First-principles data

Ti2MoAlN2 in Imm2 was studied in PET-MAD-S 1.6 (machine-learned potential), where its Hill shear modulus equals 98.63 GPa, its Hill-averaged Young's modulus equals 254.6 GPa, its Poisson's ratio (Voigt–Reuss–Hill average) equals 0.291, its longitudinal wave velocity of the polycrystalline aggregate equals 7.650 km s⁻¹, its transverse elastic wave velocity in the polycrystal equals 4.156 km s⁻¹ and its Debye temperature from elastic constants equals 603.7 K.
InBAl2Sb4 in I-4 was studied in PET-OMat-S (machine-learned potential), where its bulk elastic modulus equals 54 GPa.
Within rev-vdW-DF2, TiMo3 in Fm-3m (remark: without LO-TO splitting) is found to have a maximum zone-center phonon frequency (no LO-TO splitting) of 294 1/cm.
Within r2SCAN+SOC, PtAu2Zn3 in P4/mmm is found to have a computed band gap Eg of 0.0 eV.
Within HISS, ZrAu4 in I4/m (same cell size and shape as TiAu4) is found to have a computed band gap Eg of 0.0 eV.
Within PBEsol, SnPb5SiO8 in Imm2 (remark: doubtful: two programs disagree under PBEsol) is found to have a hole eff. mass (directional harmonic avg.) of 1.675 m0.
InGa2P2Sb in Imm2 was studied in DD-PBE0, where its computed band gap Eg equals 0.5 eV.
Ta3VPt4 in I4/mmm was studied in HSE06, where its bulk elastic modulus equals 270 GPa.
Within HSE06, HfTiBS in R3m is found to have an atomic volume of 14 A^3/atom.
Within LDA, B7P2N3Sb2 in R3m is found to have a DOS near EF (about ±0.4 eV) of 0.143 states/eV per atom.
RuRh4Al5 in P4/mmm (same cell size and shape as RuCo4Al5) was studied in HSE12, where its computed band gap Eg equals 0.0 eV.
AlSiS3 in P-31m was studied in PET-OMat-S+D3(BJ) (machine-learned potential), where its enthalpy of formation equals -0.9 eV per atom.
Y3LuZn2In2 in P-4m2 was studied in PBEsol, where its longitudinal wave velocity of the polycrystalline aggregate equals 4.030 km s⁻¹, its transverse elastic wave velocity in the polycrystal equals 2.229 km s⁻¹ and its Debye temperature from elastic constants equals 258.4 K.
MgCdGe2P4 in I-4 (on the lattice of MgCdSi2P4) was studied in HISS, where its computed band gap Eg equals 2.2 eV.
Sr2InSbO6 in C2/m was studied in MACE-MPA-0 (machine-learned potential), where its enthalpy of formation equals -2.3 eV per atom.
MoB2 in P63/mmc (on the lattice of CrB2) was studied in WC, where its DOS near EF (about ±0.4 eV) equals 0.208 states/eV per atom.
BeAl2SiN4 in I-42m was studied in PBEsol, where its optical anisotropy Δn (ne − no) equals 0.001.
Within r2SCAN, CdSiF6 in R-3 (-1% biaxial strain in the (10-10) plane) (remark: without LO-TO splitting) is found to have a maximum zone-center phonon frequency (no LO-TO splitting) of 712 1/cm.
NaRa2O6Cl in Fm-3m was studied in r2SCAN+D3(BJ), where its atomic volume equals 14 A^3/atom.
NiCd2Zn3O6 in R3 was studied in r2SCAN (remark: without LO-TO splitting), where its maximum zone-center phonon frequency (no LO-TO splitting) equals 546 1/cm.
Within PBEsol, SrLa in P-6m2 (remark: without LO-TO splitting) is found to have a maximum zone-center phonon frequency (no LO-TO splitting) of 107 1/cm.
Within PBEsol, HfZr3CN3 in P3m1 is found to have a C33 of 552.3 GPa, a C44 of 127.9 GPa, a Poisson's ratio (Voigt–Reuss–Hill average) of 0.242, a longitudinal wave velocity of the polycrystalline aggregate of 7.292 km s⁻¹, a transverse elastic wave velocity in the polycrystal of 4.256 km s⁻¹ and a Debye temperature from elastic constants of 614.9 K.
IrAgCu3 in Cm (+3.6% equibiaxial strain in (001), other strain components zero) was studied in PET-OMAD-S (machine-learned potential), where its strain energy per atom equals 41.37 meV/atom and its half-trace of the in-plane stress tensor (compression negative) equals 12.57 GPa.
Within r2SCAN, ordered Sn0.5Ge0.5S2 in I-4 (under biaxial strain of +4.5% in the (100) plane) is found to have an atomic volume of 28 A^3/atom.